Computed values

Crystal, Space group, Case, Method, Remark, Result
diamond cubic Si, Fd-3m, "S on Si's site, net spin 1 μB at charge +1 and 0 μB at charge 0", HISS, -, mass-weighted displacement ΔQ between the charge states (+1/0) 0.34 amu^½ Å; largest displacement of an atom between the charge states (+1/0) 0.02 Å
wurtzite GaN, P63mc, "Sc on Ga's site next to a vacancy of N, net spin 0 μB at charge +3 and 1 μB at charge +2, in a metastable form at charge +2", DFT-r2SCAN, the pair isn't bound at some charges; one charge would lose its carrier to a band, mass-weighted displacement ΔQ between the charge states (+3/+2) 6.50 amu^½ Å; largest displacement of an atom between the charge states (+3/+2) 0.80 Å